Formula; Space group; System; Method; Remark; Result
gas-phase ligand exchange between Ti(CH₃)Cl₃ and SiH₂I₂ to form Ti(CH₃)Cl₂I and SiH₂ClI; -; -; ωB97M-V//ωB97X-D3(BJ); not checked against measurements; "298 K reaction enthalpy 1.8 kJ/mol; reaction Gibbs energy Δ_rG at 100 °C and 1 bar -3.2 kJ/mol; reaction Gibbs energy Δ_rG at 200 °C and 1 bar -4.5 kJ/mol; reaction Gibbs energy Δ_rG at 300 °C and 1 bar -5.7 kJ/mol; reaction Gibbs energy Δ_rG at 400 °C and 1 bar -6.9 kJ/mol"
AlMeCl2 adsorbed on Si(111), with one H on each top Si atom; -; coverage 0.87 × 10¹⁴ cm⁻², molecular state; r2SCAN+rVV10; -; "surface distortion energy 0.05 eV; deformation energy of the adsorbate 0.10 eV; adsorbate-slab interaction energy, excluding deformation energies -0.66 eV; nonlocal correlation contribution to the adsorption energy (dispersion) -0.25 eV"
layer of atomic O on the Si-terminated MnP-type RhSi(011) surface; -; cell axes b < a < c, 5.1 O per square nanometre; RPBE on rescaled rev-vdW-DF2 geometries; "the same calculation in rev-vdW-DF2 missed its lab check on pure metals; metastable, as a structure with a displaced host atom lies lower"; average adsorption energy per O atom relative to H₂O(g) − H₂(g), negative if exothermic 0.19 eV
SiO₂; P4₁2₁2, No. 92; (001) surface, α-cristobalite structure, 20.7 Å slab, relaxed in the 1×1 cell, cut between atomic planes 0.79 Å apart, with O outermost on both sides, for the Si atom 0.69 Å below the outermost atom; r2SCAN; "may depend on the slab's thickness; the slab may have begun to change phase, so it may depend on the thickness"; "atomic displacement along the outward surface normal from the bulk-truncated position -0.35 angstrom; in-plane displacement from the bulk position 0.74 angstrom; net Bader charge 3.08 e; shortest silicon-oxygen distance 1.511 angstrom"
reaction Ir(MeCp)(chd)* → Ir(chd)* + (MeCp)* on Ir(211) precovered with 5.5 H per nm²; -; 1.82 nm² cell, chd: 1,3-cyclohexadiene; RPBE//rev-vdW-DF2; -; energy of the activated complex relative to the reactant in the gas phase -0.22 eV
AlGa₃P₄; P4̄3m, No. 215; phosphorus-site bismuth, ordered alloy; HSE06; -; sole stable charge state 0.00 e
Ti(CH₃)Cl₃_ads → Ti(CH₂)Cl₃_ads + H_ads on aluminum-terminated Al₃Ti(110); -; -; RPBE//rev-vdW-DF2; -; "E_TS − E_IS, with the adsorbed reactant as initial state 1.33 eV; energy of the activated complex relative to the reactant in the gas phase 0.41 eV"
initially bare hexagonal La2O3(0001), after adsorbing 5.8 HBr per nm²; -; reaction HBr(g) → HBr(surface, split or whole), 1.20 nm² cell; r2SCAN+rVV10; "not checked against measurements; a rebuilt layer, which a real surface needn't reach"; "avg. reaction energy, zero to current coverage -2.30 eV; mean reaction energy between 3.3 nm⁻² and this coverage -2.06 eV"
amorphous indium-zinc oxide (1:1 In:Zn); -; "Zn atom (neighbours O at 1.87, 1.93 and 2.15 Å; H at 1.54 Å; nearest metal Zn at 2.83 Å; 1.54 Å from the defect) at an O vacancy with one H 3.6 Å away (charge -1; as H on metal; the missing O was bonded to 1 In and 3 Zn; the metals nearest to the vacant site are In at 2.0 Å, Zn at 2.1 Å, In at 2.4 Å, In at 2.6 Å and Zn at 3.1 Å)"; r2SCAN ΔSCF; "not checked against measurements; a learned potential made the glass; it may ionize in a larger cell; metals trap two of the electrons, and in HSE06 such forms are almost never as stable as charge +1; without the cell's charged background, about 0.2 eV higher per unit of positive charge"; ΔBE(Zn 2p) relative to the Zn mean in the defect-free film 0.17 eV
Dy₂O₃; Ia3̄, No. 206; dysprosium-site platinum, 24d site, 6-fold O coordination, mean distance 2.28 Å; DD-RSH-CAM; "spin-orbit coupling matters here, and is left out; less sure for a partly filled d or f shell; the carriers may be the host's own; a charge may not be stable; the host's gap may be too wide"; "triple donor level (2+/3+) above E_v 0.99 eV; triple donor level (2+/3+) below E_c 5.74 eV"
Si–N bond scission by aqueous HF/HCl in the SiN_x model cluster SiH(OH)₂-NHSiH₃; -; associative route in 1 M pre-associated etchant with 3 extra explicit solvent waters; LC-ωPBE-D3(BJ)/SMD//B3LYP-D4; this method missed its lab check; "ΔG of the reactant complex vs. separated reactants (25 °C) 7.1 kJ/mol; Gibbs free energy of the first transition state (Si-F bond formation and H transfer) relative to the separated reactants at 25 °C 27.0 kJ/mol; Gibbs free energy of the intermediate (adduct) relative to the separated reactants at 25 °C -25.3 kJ/mol; Gibbs free energy of TS2 (Si–N bond cleavage) relative to the separated reactants at 25 °C -13.9 kJ/mol; Gibbs free energy of the product complex relative to the separated reactants at 25 °C -71.4 kJ/mol"
IrO2; P42/mnm; Sn migration by the interstitial mechanism; r2SCAN; -; "Q_Bader(Sn), lowest-energy state 2.59 e; Sn magnetic moment in the lowest-energy configuration 0 μ_B; relaxation volume Ω_rel of the lowest-energy state 18.0 Å^3; shortest Sn-O distance in the lowest-energy state 1.96 angstrom"
reaction Rh(EtCp)(chd)* → Rh(cyclo[C(CHCH3)CHCHCHCH])(chd)* + H* on Rh(211) precovered with 7.9 O per nm²; -; 1.78 nm² cell, chd: 1,3-cyclohexadiene; r2SCAN+rVV10//rev-vdW-DF2; "the same calculation in rev-vdW-DF2 missed its lab check on clean surfaces' barriers; the layer rearranges into a higher form than its reference, and a lower one may exist; an adsorbate's ring lies on the surface, and has nearly left its metal; the slab's lower magnetic state isn't used"; E_TS − E_IS, with the adsorbed reactant as initial state 0.83 eV
4H-SiC; -; chlorine–aluminum complex (Cl_C–Al_Si), 4H polytype, charge -2, on the C site with 4 Si at 1.88 to 1.90 Å and the Si site with 4 C at 1.88 to 1.89 Å, atom: Si with 3 C at 1.85 Å and 3 Si at 2.47 to 2.49 Å, 2.6 Å from the defect; r2SCAN ΔSCF; "such values missed their lab check; the frozen core may make Si's shifts 10 to 20% too large"; "ΔE_B(Si 2p) relative to the same site in the perfect lattice -1.72 eV; Si 2p core-level binding energy shift relative to the average over Si sites in the perfect crystal -1.70 eV; Si 2p BE shift due to initial-state effects, relative to the same lattice site in the pristine bulk -1.31 eV; core-hole screening component of the silicon 2p XPS chemical shift vs. the same crystallographic site in the defect-free crystal -0.41 eV"
clean Mo(110); -; "band of the rock of CH3 bonded to Mo and Si (the 3rd highest in wavenumber of 3 such; one mode per cell) at the reacting site after the step SiHMe3 → SiMe3* + H*, cell area 1.1 nm²"; rev-vdW-DF2; "such values missed their lab check in r2SCAN+rVV10; the product may have lower forms"; harmonic frequency 692 1/cm
HfZrO4; Pc; Al on Hf's site next to W on Hf's site, polar orthorhombic phase, Hf and Zr in alternate (001) planes, charge -2, spin 3/2, about C1 symmetry, nucleus: O with 1 Zr at 2.11 Å, 1 W at 2.13 Å and 1 Hf at 2.14 Å, 2.13 Å from the atom with the most spin; DD-PBE0 on HSE06 geometries; the sign means little, as η is near 1; ¹⁷O nuclear quadrupole coupling e²Qq/h -2.09 MHz
amorphous In-Ga-Zn oxide (In:Ga:Zn = 1:3:6); -; In atom (bonded to 6 O at 2.05 to 2.60 Å), defect-free, quenched sample 5; r2SCAN with semicore states; "such values missed their lab check, which had only other elements; a learned potential made the glass"; ¹¹⁵In C_Q -361 MHz
AlN; -; lithium–germanium complex (Li_Al–Ge_Al), charge 0, spin 1/2, about Cs symmetry, nucleus: N with 4 Al at 1.89 to 1.91 Å, 2.88 Å from the atom with the most spin, mean of 2 alike; PBEsol on HSE06 geometries; -; "¹⁴N isotropic hyperfine coupling constant 2.31 MHz; ¹⁴N dipolar HFCC A_dip (A∥ = A_iso + 2A_dip) 2.66 MHz; ¹⁴N quadrupole coupling constant e²qQ/h 0.23 MHz; integrated spin magnetization in the atom's Voronoi volume 0.050 electrons"
amorphous indium-zinc oxide (1:2 In:Zn); -; "O atom (bonded to 2 In and 2 Zn; 2.59 Å from the defect) at interstitial H (charge -1; as H on metal; nearest metals Zn at 1.6 Å, In at 2.2 Å, Zn at 2.4 Å, Zn at 3.1 Å and In at 3.3 Å)"; LAK on r2SCAN geometries; "such values missed their lab check; a learned potential made the glass; usually not the lowest form at this charge"; ¹⁷O quadrupolar coupling constant C_Q 3.21 MHz
substitutional Sc on the Ta site 0.9 Å below the N-terminated ε-TaN(101̄1) surface; -; -; r2SCAN+rVV10 on rescaled rev-vdW-DF2 geometries; the same calculation in rev-vdW-DF2 missed its lab check on pure metals; "substitution energy of Sc for Ta relative to bulk Sc and bulk Ta -1.08 eV; segregation energy relative to the equivalent site 3.3 Å below the surface (negative if this site is favored) -0.68 eV"
intermediate 3 for water attack on the Si–N bond of Si(NH₂)F₂–NHSiH₃ (model cluster for SiNₓ) with NH₃ assistance, in water; -; "3 further explicit waters, etchant at 1 mol/L, associative path; at this point: adduct"; B3LYP-D4/C-PCM; -; interatomic distance r(Si-N) for the bond to the departing group 1.822 angstrom
ScAl₂; Fd3̄m, No. 227; freestanding 0.36 nm thick membrane with (110) surface orientation, made, atomic layers: 3, termination: Al on both faces; RPBE on rescaled r2SCAN geometries; this method missed its lab check on elements' work functions; Φ 4.20 eV
clean W(110); -; "P atom (in C4H10O2P; bonded to 2 O and C, and to W of the surface) of reacted BuPO3H2 (split into C4H10O2P (on W) and OH (on W)), coverage = 0.67/nm2"; RPBE ΔSCF on r2SCAN+rVV10 geometries; "its lab check passed, but had no case like this; other products may be lower"; P 2p3/2 binding energy (referenced to the Fermi level, calibrated to one measured line) 131.75 eV
Ni at the Cu(111)/Ta₂N(0001) coincidence interface (trigonal Ta₂N, Ta-terminated); -; on the most open Cu position, 1 solute per 0.72 nm², 13:9 surface-cell ratio, 13.9° in-plane rotation, Ta₂N under -1.2% and -1.2% strain; r2SCAN; "not checked against measurements; an idealized interface, with no sites tried inside the Ta2N"; E_seg relative to a substitutional site in bulk Cu (negative if bound) -0.24 eV